* Ta4N5 (space group I4/m), interstitial Fe: r2SCAN Bader charge of Fe 1.10 e, magnetic moment of Fe 3.10 μB, relaxation volume 4.3 Å³, shortest Fe-N distance 2.19 Å
* rhodium aluminide (space group Pm-3m, No. 221), Fe_Rh: r2SCAN Bader charge of Fe -1.50 e, magnetic moment of Fe 0.81 μB, relaxation volume -3.2 Å³, shortest Fe-Al distance 2.52 Å, shortest Fe-Rh distance 2.99 Å